{"formula": "Mg-Pt-Ga compound Mg2PtGa", "sg": "P63/mmc, hexagonal", "xc": "DFT-r2SCAN", "unscreened Drude plasma frequency ħω_p [eV]": 5.59, "lowest bare plasma energy over all polarisations [eV]": 2.94, "ħω of the lowest plasmon [eV]": 14.71, "opaque-surface solar absorptance α_sol [%]": 42, "luminous transmittance T_lum for a 10 nm thin film [%]": 28, "hyperbolic bandwidth [eV]": 0.10}
{"formula": "Zr-Au-In-Ga compound ZrAuInGa", "sg": "Pmmm, orthorhombic", "xc": "DFT-r2SCAN", "unscreened Drude plasma frequency ħω_p [eV]": 4.83, "lowest bare plasma energy over all polarisations [eV]": 3.97, "ħω of the lowest plasmon [eV]": 13.32, "opaque-surface solar absorptance α_sol [%]": 43, "luminous transmittance T_lum for a 10 nm thin film [%]": 18, "hyperbolic bandwidth [eV]": 0.00}
{"formula": "Mg8IrAg2", "sg": "Immm", "xc": "DFT-r2SCAN", "unscreened Drude plasma frequency ħω_p [eV]": 5.15, "lowest bare plasma energy over all polarisations [eV]": 3.95, "ħω of the lowest plasmon [eV]": 11.57, "−ε1/ε2 at 633 nm": 0.41, "opaque-surface solar absorptance α_sol [%]": 29, "luminous transmittance T_lum for a 10 nm thin film [%]": 24}
{"formula": "Ca-Ir-Ag-Sn compound Ca2Ir3AgSn4", "sg": "P-4m2, tetragonal", "xc": "DFT-r2SCAN", "unscreened Drude plasma frequency ħω_p [eV]": 3.99, "lowest bare plasma energy over all polarisations [eV]": 2.91, "ħω of the lowest plasmon [eV]": 13.72, "−ε1/ε2 at 633 nm": 0.78, "opaque-surface solar absorptance α_sol [%]": 36, "luminous transmittance T_lum for a 10 nm thin film [%]": 40}
{"formula": "thallium copper manganese sulfide TlCu2MnS4", "sg": "I-42m, tetragonal", "xc": "DFT-r2SCAN", "unscreened Drude plasma frequency ħω_p [eV]": 2.38, "lowest bare plasma energy over all polarisations [eV]": 2.25, "ħω of the lowest plasmon [eV]": 15.92, "opaque-surface solar absorptance α_sol [%]": 71, "luminous transmittance T_lum for a 10 nm thin film [%]": 59, "hyperbolic bandwidth [eV]": 0.00}
{"formula": "AuRuTe4", "sg": "P2/m", "xc": "r²SCAN+rVV10", "unscreened Drude plasma frequency ħω_p [eV]": 2.19, "lowest bare plasma energy over all polarisations [eV]": 1.15, "ħω of the lowest plasmon [eV]": 18.09, "opaque-surface solar absorptance α_sol [%]": 49, "luminous transmittance T_lum for a 10 nm thin film [%]": 27, "hyperbolic bandwidth [eV]": 0.00}
{"formula": "YMgZn4", "sg": "P6/mmm", "xc": "DFT-r2SCAN", "unscreened Drude plasma frequency ħω_p [eV]": 5.84, "lowest bare plasma energy over all polarisations [eV]": 5.50, "ħω of the lowest plasmon [eV]": 13.03, "−ε1/ε2 at 633 nm": 0.33, "opaque-surface solar absorptance α_sol [%]": 33, "luminous transmittance T_lum for a 10 nm thin film [%]": 31}
{"formula": "Zr2CTe", "sg": "R3m, rhombohedral", "xc": "DFT-r2SCAN", "unscreened Drude plasma frequency ħω_p [eV]": 2.70, "lowest bare plasma energy over all polarisations [eV]": 2.27, "ħω of the lowest plasmon [eV]": 18.67, "opaque-surface solar absorptance α_sol [%]": 53, "luminous transmittance T_lum for a 10 nm thin film [%]": 34, "hyperbolic bandwidth [eV]": 0.00}
{"formula": "ErCd", "sg": "Pm-3m", "xc": "DFT-r2SCAN", "unscreened Drude plasma frequency ħω_p [eV]": 4.61, "ħω of the lowest plasmon [eV]": 12.57, "−ε1/ε2 at 633 nm": 0.01, "opaque-surface solar absorptance α_sol [%]": 47, "luminous transmittance T_lum for a 10 nm thin film [%]": 30, "mean imaginary dielectric constant ε₂ due to interband transitions at wavelengths of 800 to 2500 nm": 14}
{"formula": "Y2Rh6Si", "sg": "Fm-3m", "xc": "DFT-r2SCAN", "unscreened Drude plasma frequency ħω_p [eV]": 4.52, "ħω of the lowest plasmon [eV]": 11.62, "opaque-surface solar absorptance α_sol [%]": 41, "luminous transmittance T_lum for a 10 nm thin film [%]": 16, "mean imaginary dielectric constant ε₂ due to interband transitions at wavelengths of 800 to 2500 nm": 27}
{"formula": "palladium zirconium telluride PdZrTe3", "sg": "P21/m, monoclinic", "xc": "r²SCAN+rVV10", "unscreened Drude plasma frequency ħω_p [eV]": 2.96, "lowest bare plasma energy over all polarisations [eV]": 1.77, "ħω of the lowest plasmon [eV]": 17.01, "opaque-surface solar absorptance α_sol [%]": 53, "luminous transmittance T_lum for a 10 nm thin film [%]": 35, "hyperbolic bandwidth [eV]": 0.00}
{"formula": "Co-Rh compound Co4Rh5", "sg": "I4/mmm, tetragonal", "xc": "DFT-r2SCAN", "unscreened Drude plasma frequency ħω_p [eV]": 5.73, "lowest bare plasma energy over all polarisations [eV]": 5.46, "ħω of the lowest plasmon [eV]": 9.04, "−ε1/ε2 at 633 nm": 0.73, "opaque-surface solar absorptance α_sol [%]": 25, "luminous transmittance T_lum for a 10 nm thin film [%]": 15}
{"formula": "Sr3Au4In", "sg": "Immm", "xc": "DFT-r2SCAN", "unscreened Drude plasma frequency ħω_p [eV]": 4.63, "lowest bare plasma energy over all polarisations [eV]": 2.77, "ħω of the lowest plasmon [eV]": 7.86, "−ε1/ε2 at 633 nm": 0.75, "opaque-surface solar absorptance α_sol [%]": 41, "luminous transmittance T_lum for a 10 nm thin film [%]": 50}
{"formula": "Y2MgZn4Al3", "sg": "P-4m2", "xc": "DFT-r2SCAN", "unscreened Drude plasma frequency ħω_p [eV]": 5.05, "lowest bare plasma energy over all polarisations [eV]": 4.85, "ħω of the lowest plasmon [eV]": 13.20, "−ε1/ε2 at 633 nm": 0.00, "opaque-surface solar absorptance α_sol [%]": 40, "luminous transmittance T_lum for a 10 nm thin film [%]": 20}
{"formula": "HfRh3Zn2", "sg": "P-3m1", "xc": "DFT-r2SCAN", "unscreened Drude plasma frequency ħω_p [eV]": 4.11, "lowest bare plasma energy over all polarisations [eV]": 3.59, "ħω of the lowest plasmon [eV]": 14.38, "opaque-surface solar absorptance α_sol [%]": 45, "luminous transmittance T_lum for a 10 nm thin film [%]": 24, "hyperbolic bandwidth [eV]": 0.00}
{"formula": "Y-Ru compound YRu2", "sg": "P63/mmc, hexagonal", "xc": "DFT-r2SCAN", "unscreened Drude plasma frequency ħω_p [eV]": 3.96, "lowest bare plasma energy over all polarisations [eV]": 3.76, "ħω of the lowest plasmon [eV]": 10.14, "−ε1/ε2 at 633 nm": 0.22, "opaque-surface solar absorptance α_sol [%]": 35, "luminous transmittance T_lum for a 10 nm thin film [%]": 14}
{"formula": "BaZn11", "sg": "I41/amd", "xc": "DFT-r2SCAN", "unscreened Drude plasma frequency ħω_p [eV]": 3.96, "lowest bare plasma energy over all polarisations [eV]": 3.64, "ħω of the lowest plasmon [eV]": 11.44, "−ε1/ε2 at 633 nm": 0.51, "opaque-surface solar absorptance α_sol [%]": 29, "luminous transmittance T_lum for a 10 nm thin film [%]": 11}
{"formula": "strontium copper germanide SrCu3Ge", "sg": "P4/nmm, tetragonal", "xc": "DFT-r2SCAN", "unscreened Drude plasma frequency ħω_p [eV]": 5.07, "lowest bare plasma energy over all polarisations [eV]": 4.50, "ħω of the lowest plasmon [eV]": 12.77, "−ε1/ε2 at 633 nm": 0.51, "opaque-surface solar absorptance α_sol [%]": 38, "luminous transmittance T_lum for a 10 nm thin film [%]": 30}
{"formula": "Y-Sc-Ni compound YScNi4", "sg": "F-43m, cubic", "xc": "DFT-r2SCAN", "unscreened Drude plasma frequency ħω_p [eV]": 3.14, "ħω of the lowest plasmon [eV]": 10.44, "−ε1/ε2 at 633 nm": 0.67, "opaque-surface solar absorptance α_sol [%]": 35, "luminous transmittance T_lum for a 10 nm thin film [%]": 23, "mean imaginary dielectric constant ε₂ due to interband transitions at wavelengths of 800 to 2500 nm": 55}
{"formula": "titanium niobium nitride Ti4NbN", "sg": "C2/c, monoclinic", "xc": "DFT-r2SCAN", "unscreened Drude plasma frequency ħω_p [eV]": 2.23, "lowest bare plasma energy over all polarisations [eV]": 2.01, "ħω of the lowest plasmon [eV]": 17.67, "opaque-surface solar absorptance α_sol [%]": 41, "luminous transmittance T_lum for a 10 nm thin film [%]": 22, "hyperbolic bandwidth [eV]": 0.00}
{"formula": "strontium palladium gallium silicide Sr2Pd6GaSi", "sg": "C2/m, monoclinic", "xc": "DFT-r2SCAN", "unscreened Drude plasma frequency ħω_p [eV]": 3.44, "lowest bare plasma energy over all polarisations [eV]": 3.19, "ħω of the lowest plasmon [eV]": 9.77, "opaque-surface solar absorptance α_sol [%]": 45, "luminous transmittance T_lum for a 10 nm thin film [%]": 27, "hyperbolic bandwidth [eV]": 0.00}
{"formula": "barium tin nitride Ba3SnN", "sg": "Pm-3m, cubic", "xc": "r²SCAN+rVV10", "unscreened Drude plasma frequency ħω_p [eV]": 2.90, "ħω of the lowest plasmon [eV]": 1.13, "energy width of the transparent range above the plasmon [eV]": 0.00, "opaque-surface solar absorptance α_sol [%]": 65, "luminous transmittance T_lum for a 10 nm thin film [%]": 50, "mean imaginary dielectric constant ε₂ due to interband transitions at wavelengths of 800 to 2500 nm": 3.5}
{"formula": "Y-Rh-Zn compound YRh2Zn10", "sg": "Fmmm, orthorhombic", "xc": "DFT-r2SCAN", "unscreened Drude plasma frequency ħω_p [eV]": 5.12, "lowest bare plasma energy over all polarisations [eV]": 4.82, "ħω of the lowest plasmon [eV]": 12.77, "−ε1/ε2 at 633 nm": 0.66, "opaque-surface solar absorptance α_sol [%]": 29, "luminous transmittance T_lum for a 10 nm thin film [%]": 27}
{"formula": "Cu-Ag-Au compound CuAg2Au8", "sg": "C2/m, monoclinic", "xc": "DFT-r2SCAN", "unscreened Drude plasma frequency ħω_p [eV]": 7.87, "lowest bare plasma energy over all polarisations [eV]": 7.62, "−ε1/ε2 at 633 nm": 3.4, "opaque-surface solar absorptance α_sol [%]": 20, "luminous transmittance T_lum for a 10 nm thin film [%]": 54, "hyperbolic bandwidth [eV]": 0.00}